According to one-shot HSE06 on r²SCAN+rVV10 orbitals and geometries, a free-standing (101) film of 6 cation layers cut from tetragonal (P42/nmc) HfO2 (indexed on a 3.6 × 3.6 × 5.2 Å cell, bare, doped with 2 N for O and 1 O vacancy per 45 Å² cell, dopants in the outermost cation layer) (remark: the same calculation in r2SCAN+rVV10 missed its lab check; the doped film is only metastable; the doped film is only metastable with the dopants in the middle) has an energy change on dopant segregation from the middle of the slab (negative if energetically preferred) of -0.320 eV per N.